{"formula": "WMoTe2Se2", "sg": "P-6m2", "xc": "r²SCAN+rVV10", "ΔE(VB1–VB2) [eV]": 0.83}
{"formula": "NaBa3TaO6", "sg": "No. 167", "xc": "r2SCAN", "ΔE(VB1–VB2) [eV]": 0.00}
{"formula": "Tl4GeSe4", "sg": "C2/c", "xc": "r²SCAN+rVV10", "ΔE(VB1–VB2) [eV]": 0.09}
{"formula": "PbLu2Te4", "sg": "P2/m", "xc": "r²SCAN+rVV10", "ΔE(VB1–VB2) [eV]": 0.00}
{"formula": "C4H12BrN", "sg": "No. 129", "xc": "r²SCAN+rVV10", "ΔE(VB1–VB2) [eV]": 0.00}
{"formula": "C17H17NO", "sg": "No. 4", "xc": "r²SCAN+rVV10", "ΔE(VB1–VB2) [eV]": 0.00}
{"formula": "Na2H4Te2O7", "sg": "No. 2", "xc": "r2SCAN", "ΔE(VB1–VB2) [eV]": 0.07}
{"formula": "C10H12AgAsF6N4", "sg": "C2/c", "xc": "r²SCAN+rVV10", "ΔE(VB1–VB2) [eV]": 0.00}
{"formula": "C3H2F3N", "sg": "No. 19", "xc": "r²SCAN+rVV10", "ΔE(VB1–VB2) [eV]": 0.00}
{"formula": "Rb2LiYSb2", "sg": "No. 72", "xc": "r²SCAN+rVV10", "ΔE(VB1–VB2) [eV]": 0.52}
{"formula": "C8H8BrNO4S", "sg": "P-1", "xc": "r²SCAN+rVV10", "ΔE(VB1–VB2) [eV]": 0.09}
{"formula": "C8H2O4F4·2H2O", "sg": "No. 14", "xc": "r²SCAN+rVV10", "ΔE(VB1–VB2) [eV]": 0.10}